Calculated properties

We ran HSE06 on hydrogen at an interstitial site in bixbyite In2O3 (in the q = +1 charge state) and found that its on-site IFC of H (softest axis) is 2.8 eV/Å², its on-site force constant of H along the intermediate principal axis is 3.8 eV/Å² and its largest eigenvalue of the on-site force-constant matrix of H is 40.1 eV/Å².
When hydrogen at an interstitial site in B3 AlSb (in the q = -1 charge state) is calculated with PBEsol, the on-site IFC of H (softest axis) is 1.6 eV/Å², the on-site force constant of H along the intermediate principal axis is 3.3 eV/Å² and the largest eigenvalue of the on-site force-constant matrix of H is 4.3 eV/Å².